DFT results

Task: estimate the r2SCAN+rVV10 result for Cu<sub>2</sub>Mn<sub>3</sub>GaO<sub>8</sub> in #96.
Answer: density 5.74 g/cm³, energy above competing phases 20 meV/atom and cohesive energy 4.94 eV/atom